First-principles data

Crystal, Space group, Theory, Result
Ca4PdAu2, #166, r²SCAN, "Drude plasma energy ħΩ_p 3.50 eV; RMS Fermi velocity 4.39 ×10⁵ m/s; electrical resistivity times electron MFP 20.3 ×10⁻¹⁶ Ω m²; ħω_p,min 3.49 eV; largest intraband plasma frequency 3.52 eV; best-axis ρλ 19.4 ×10⁻¹⁶ Ω m²"
AgCu2GeSe4, #121, r²SCAN, Ag 4d partial density of states at the Fermi level per eV per Ag atom 0.37; Cu 3d partial density of states at the Fermi level per eV per Cu atom 0.83; Ge 4s partial density of states at the Fermi level per eV per Ge atom 0.012; Ge 4p partial density of states at the Fermi level per eV per Ge atom 0.055; Se 4p partial density of states at the Fermi level per eV per Se atom 0.83
WPt8Zn2, #12, r²SCAN, C_abs/V of a small sphere in water (400–700 nm) 9.3 μm²/μm³; C_abs/V of a small sphere in water (700–1350 nm) 3.4 μm²/μm³
LiBaNpN3, #63, r²SCAN, me* 3.30 m_0
La4As3, #220, r2SCAN+rVV10, La 5d partial density of states at the Fermi level per eV per La atom 1.46; La 4f partial density of states at the Fermi level per eV per La atom 0.16; As 4s partial density of states at the Fermi level per eV per As atom 0.010; As 4p partial density of states at the Fermi level per eV per As atom 0.17
TaMo2B4, Immm, r²SCAN, mean interband ε″ (800–2500 nm) 56
Sc2BiO, #129, r²SCAN, imaginary part of the dielectric constant due to interband transitions at 3 eV 13; imaginary part of the dielectric constant due to interband transitions at 5 eV 7.4
SrLa2Fe2O7, #139, HSE, calculated bandgap energy 3.73 eV